dissociative electron ionisation of an isolated AlCl3(NH3) molecule giving neutral AlCl2(NH3), Cl⁺ and 2 outgoing electrons; CCSD(T)//ωB97X-D3(BJ) (remark: not checked against measurements); thermochemical threshold energy at 0 K: 18.26 eV
the reaction MoCp(CO)(NO)* → Mo(CO)(NO)* + (Cp)* on Mo(110); harmonic transition-state theory on optB88-vdW//rev-vdW-DF2 (remark: the same calculation in rev-vdW-DF2 missed its lab check on barriers; a much lower path may exist; an earlier saddle may be higher; no saddle, and the path may rise further); log10 of the forward rate constant in s⁻¹ (200 °C): -7.9; log10 of the forward rate constant in s⁻¹ (300 °C): -4.4; log10 of the forward rate constant in s⁻¹ (400 °C): -1.9; log10 of the backward rate constant in s⁻¹ (300 °C, per site at unit coverages): -1.4
gas-phase reaction e + LaO(OH) → OH⁺ + LaO + 2e; PBE0-D3(BJ)//ωB97X-D3(BJ) (remark: not checked against measurements); thermochemical threshold energy at 0 K: 17.56 eV
H/Si(001)-(2×1), H-covered everywhere but the reaction site, reaction SiCl3* + H* → SiCl2* + HCl(g) (elimination from an adsorbed fragment; the group's Cl leaves with the other site's H, and its Si atom bonds to that site) at the two atoms of one dimer (Ge-SiCl3 and Ge-H), 2.36 nm² surface cell; transition-state theory on ωB97M-V//r2SCAN+rVV10 with a CCSD(T) cluster correction (remark: not checked against measurements); log10 of the rate constant of crossing the barrier in s⁻¹ (400 °C): -9.4; log10 of the rate constant of crossing the barrier in s⁻¹ (600 °C): -3.9; log10 of the rate constant of crossing the barrier in s⁻¹ (800 °C): -0.5; log10 of the rate constant of crossing the barrier in s⁻¹ (1000 °C): 1.8
α-quartz SiO2 [#154], Zr substitutional on Si next to a N substitutional on O, q = +1, point group C1; PBEsol at r2SCAN's lattice (remark: the structure may be metastable in r2SCAN); bond length N-O (at the defect): 1.446 Å
rutile TiO2, interstitial Si, chemical potentials referenced to the elemental phases; r2SCAN with HSE06 band edges (remark: a lower state may be missing; not checked against measurements); formation energy with Fermi level in mid gap: -5.76 eV; most stable charge with Fermi level in mid gap: 4 e
cyclo[CH(SiI3)CHCHCHCH]* on Si-terminated TiSi(210) (b < c < a setting); rev-vdW-DF2 (remark: this method missed its lab check on binding energies); harmonic free energy of adsorption at 10 Pa (200 °C): -0.76 eV; harmonic free energy of adsorption at 10 Pa (300 °C): -0.48 eV; harmonic free energy of adsorption at 10 Pa (400 °C): -0.19 eV
the reactant complex of the gas-phase oxidative addition Ni(CO)3 + HI → NiHI(CO)3, singlet; ωB97X-D3(BJ) (ωB97X-V for some structures); entropy at 298 K and 1 bar relative to the separated reactants: -113.8 J/(mol K)
Ni(CH3N(CH2)CH2CH2N(CH3)CH3)Cl2 adsorbed on Al/Ni-terminated NiAl(110); RPBE//rev-vdW-DF2 (remark: the same calculation in rev-vdW-DF2 missed its lab check; some starts fell apart, so it may be short-lived); formation energy (against Ni(s), CH4(g), NH3(g), HCl(g) and H2(g)): 7.43 eV
a-InGaZnO4 at a low density of 4.75 g/cm³, O atom (bonded to 2 In and 1 Ga; 2.90 Å from the defect) at an O vacancy holding one H (charge -1; as H on metal; the missing O was bonded to 2 In and 1 Ga; nearest metals Ga at 1.8 Å, In at 2.2 Å, Zn at 2.7 Å, Ga at 3.0 Å and In at 3.2 Å); HSE06 on r2SCAN geometries (remark: such values missed their lab check; a learned potential made the glass; it may ionize in a larger cell; metals trap two of the electrons, and in HSE06 such forms are almost never as stable as charge +1; the sign means little, as η is near 1); quadrupole coupling C_Q of ¹⁷O: 4.79 MHz
an O vacancy with added N near the interface of amorphous Al2O3 on amorphous InGaZnO4, 1.5 Å into the amorphous InGaZnO4 from interface 1; r2SCAN (remark: one site in one model; a metastable level in HSE06; the glass itself may hold the carrier; the same calculation in HSE06 missed its lab check); transition level above valence band of amorphous InGaZnO4 (+1/0): 1.25 eV
isolated neutral Fe–Te diatomic system, lowest state found, referenced to the free atoms; scalar-relativistic ωB97M-V (remark: not checked against measurements); interaction energy (1.3 Å apart): 43.45 eV; interaction energy (1.4 Å apart): 28.01 eV; interaction energy (1.5 Å apart): 17.42 eV; interaction energy (1.6 Å apart): 10.22 eV; interaction energy (1.8 Å apart): 2.397 eV; interaction energy (2 Å apart): -0.787 eV
the aqueous half-reaction [Cu(OH)3(H2O)2]⁻ + H⁺ + e⁻ ⇌ [Cu(OH)2]⁻ + 3 H2O; r2SCAN-D4/SMD//B3LYP-D4 with 12 explicit outer waters (remark: the method's mean absolute error on like measurements is 0.30 V); standard reduction potential vs SHE: 0.26 V
regular Si-Si bond with added 2 H near the interface of nitrided SiO2 on Si(001), located in Si, interface 1 at a distance of 1.2 Å; HSE06 (remark: one site in one model; a metastable level; this method missed its lab check); transition level above valence band of Si (+2/+1): 0.59 eV
cubic Sc2O3 [Ia-3], N on O's site next to a vacancy of O, charge -1, atom: N with 4 Sc at 2.05 to 2.10 Å, part of the defect; r2SCAN (remark: leaves out electrons in basins with no nucleus); Bader charge of N (ground state): -1.75 e
amorphous In-Zn oxide (In:Zn = 1:2), Zn atom (bonded to 5 O; 2.45 Å from the defect) at interstitial H (charge -1; as a hydroxyl; nearest metals Zn at 2.4 Å, Zn at 2.5 Å, In at 2.6 Å, In at 2.6 Å and In at 2.8 Å); r2SCAN (remark: not checked against measurements; a learned potential made the glass; it may ionize in a larger cell; metals trap two of the electrons, and in HSE06 such forms are almost never as stable as charge +1; includes a lasting rearrangement of the glass; without the cell's charged background, about 0.2 eV higher per unit of positive charge; with the core hole its sign may differ); initial-state Zn 1s binding-energy shift (relative to its element's mean in the defect-free film): -0.26 eV; initial-state Zn 1s binding-energy shift (relative to the same atom without the defect): 0.09 eV
anatase-phase TiO2 in which 2 Sc and 1 W replace Ti atoms in a cell of 8 formula units, minimum-energy arrangement among those tried, cell and ions relaxed to zero stress, Cm, a ≤ b along the undistorted anatase axes, single-domain state, fixed cell, 0 K; LDA (remark: the same calculation in r2SCAN+rVV10 missed its lab check; functionals disagree over twofold along one direction; functionals disagree on whether it's polar; the cell is polar, so this may be a frozen ferroelectric's response); mean static permittivity: 52.5; static permittivity along a: 81.5; static permittivity along b: 55.6; static permittivity along c: 20.4
gas-phase reaction PdI → Pd + I; a collision-limit estimate on ωB97M(2)//PBE0-D3(BJ) (remark: not checked against measurements); log10 of an upper bound on the high-pressure rate constant in s⁻¹ (200 °C): -7.2; log10 of an upper bound on the high-pressure rate constant in s⁻¹ (300 °C): -3.5; log10 of an upper bound on the high-pressure rate constant in s⁻¹ (400 °C): -1.0
HfN/Al0.67Sc0.33N/HfN stack in short circuit ((0001)-oriented wurtzite film, Hf-terminated (111) electrodes), ferroelectric: 8 cation layers, single domain, ordering: zigzag minority-cation chains, electrodes: rock-salt HfN strained to the ferroelectric, interfaces: abrupt; self-consistent HSE06 on r2SCAN+rVV10 geometries (remark: the same calculation in HSE06 missed its lab check; a band edge is near the Fermi level in r2SCAN+rVV10, so carriers may spill into the film; a hybrid is unreliable in the metal); electron barrier (interface that the polarization points away from): 1.05 eV; electron barrier (interface that the polarization points toward): 0.44 eV; hole barrier (interface that the polarization points away from): 3.04 eV; hole barrier (interface that the polarization points toward): 3.66 eV
a-Al2O3 (7.2 OH/nm²), MoOCl4 adsorbed on a full inhibitor layer of (dimethylamino)trimethylsilane (bound by SiMe3(NMe2) + H* → SiC3H9* + C2H7N; 2.7 per nm²), less one molecule per cell,, lateral cell area 1.11 nm², under 10 Pa of gas; transition-state theory on optB88-vdW//r2SCAN+rVV10 (remark: not checked against measurements; one patch of a glass that a learned potential made; the slab has a lower form; with estimated vibrations); log10 of the equilibrium fractional coverage by the intact molecule, ignoring reactions (400 °C): -5.9
gaseous (CH2SiH3)2, name: 1,4-disilabutane; binary-encounter-Bethe (BEB) theory on Hartree-Fock orbitals with an ωB97M-V threshold (remark: not checked against measurements); electron-impact ionization rate coefficient (Maxwellian electrons, kT = 2 eV): 2.5e-16 m³/s; electron-impact ionization rate coefficient (Maxwellian electrons, kT = 3 eV): 2.4e-15 m³/s; electron-impact ionization rate coefficient (Maxwellian electrons, kT = 5 eV): 1.7e-14 m³/s; electron-impact ionization rate coefficient (Maxwellian electrons, kT = 10 eV): 9.6e-14 m³/s
gaseous Hf(NH2)2(NMe2), name: diamido(dimethylamido)hafnium; PBE0-D3(BJ)//ωB97X-D3(BJ) (remark: not checked against measurements); vertical ionization energy: 5.76 eV; adiabatic ionization energy: 5.59 eV; vertical electron affinity: 0.05 eV; adiabatic electron affinity: 0.15 eV; anion vertical detachment energy: 0.37 eV
defect pyrochlore KNbO3, stress-free, space group Cc; r2SCAN+rVV10 (remark: not checked against measurements; the defect-pyrochlore cell's phonons weren't tested); mean bond length of K: 2.712 Å; effective coordination number of K: 6; mean bond length of Nb: 1.977 Å; effective coordination number of Nb: 5.8
amorphous oxide with a metal composition of In:Ga:Zn = 2:2:1, H atom (neighbours In at 1.92 Å (which has 6 O), In at 1.98 Å (5 O); nearest O at 2.46 and 2.51 Å) at interstitial H (charge -1; as H on metal; nearest metals In at 1.9 Å, In at 2.0 Å, Ga at 2.8 Å, Ga at 3.0 Å and In at 3.3 Å); r2SCAN (remark: such values missed their lab check, which had only other elements; a learned potential made the glass; usually not the lowest form at this charge); quadrupole coupling C_Q of ²H: -0.032 MHz; field-gradient asymmetry η: 0.83
the aqueous cleavage of the Si-Si bond of Si(SiH3)3-SiH3 (a cluster model of silicon) by HF, 3 further explicit waters, etchant at 1 mol/L, associative path; ωB97M-V/SMD//B3LYP-D4 (remark: this method missed its lab check); electronic energy of the reactant complex relative to the separated reactants: -18.0 kJ/mol; electronic energy of the first transition state relative to the separated reactants (Si-F forms): 73.4 kJ/mol; electronic energy of the intermediate relative to the separated reactants (adduct): 53.9 kJ/mol; electronic energy of the second transition state relative to the separated reactants (Si-Si breaks and 2 H transfers): 93.8 kJ/mol; electronic energy of the product complex relative to the separated reactants: -67.7 kJ/mol
Y_Mo–V_S complex in free-standing monolayer 2H-MoS2; r2SCAN+rVV10 (remark: such values missed their lab check); transition level above valence band (-1/-2): 1.85 eV; transition level below conduction band (-1/-2): -0.08 eV; transition level relative to the vacuum level (-1/-2): -4.31 eV
W on S's site in free-standing monolayer WS2 (2H) under 2% biaxial compression; rev-vdW-DF2 (remark: the same atoms are lower as another defect; not checked against measurements); formation energy when neutral (from bcc W and α-S): 6.60 eV; formation energy when neutral (W-rich): 5.38 eV; formation energy when neutral (S-rich): 9.05 eV
a free-standing (100) film of 6 cation layers cut from monoclinic (P21/c) Hf0.5Zr0.5O2, Hf and Zr in alternate planes, in-plane lattice relaxed, with areas as cut, bare; one-shot HSE06 on r2SCAN+rVV10 orbitals and geometries (remark: not checked against measurements; the k-mesh can miss a band edge); ionisation energy (mean of both faces): 8.29 eV; electron affinity (mean of both faces): 3.12 eV; calculated band gap (counting any surface states): 5.2 eV
isolated neutral Cs–Pt diatomic system, different orbitals for different spins, lowest state found; scalar-relativistic r2SCAN; net number of unpaired spins (0.4 Å apart): 3; net number of unpaired spins (0.45 Å apart): 3; net number of unpaired spins (0.5 Å apart): 3; net number of unpaired spins (0.6 Å apart): 3; net number of unpaired spins (0.7 Å apart): 3; net number of unpaired spins (0.8 Å apart): 3
m-HfO2, Hg substitutional on Hf, total magnetization (μB): 0 for q = 0, 1 for q = -1; HISS (remark: a lower electronic state was found; the carrier changes its orbital on the way; one vibration describes it poorly; from an extrapolated curve; such barriers missed their lab check, and real ones can be far lower); classical capture barrier from the configuration-coordinate curves (electron capture at charge 0): 0.00 eV
Ni3Hf [#194], at the r2SCAN equilibrium geometry; PBEsol; ballistic conductance per area (across the (0001) plane): 0.342 ×10¹⁵ S/m²; ballistic conductance per area (across the (10-10) plane): 0.179 ×10¹⁵ S/m²; ballistic conductance per area (across the (11-20) plane): 0.180 ×10¹⁵ S/m²; ballistic conductance per area (across the (10-11) plane): 0.271 ×10¹⁵ S/m²
clean Si0.75Ge0.25(001)-2×1, band of the rock of SiH2 bonded to two Si (mixed with the motion of the slab's own bonds; torsion of SiH2 bonded to Si; the lower in wavenumber of 2 such; one mode per cell) at the reacting site after the step Si2H6(g) → Si2H5* + H* (at the two atoms of one dimer (bare Si and bare Si)), cell area 2.4 nm²; rev-vdW-DF2 (remark: the product may have lower forms; less sure, as it couples to atoms that were held); harmonic wavenumber: 330 cm-1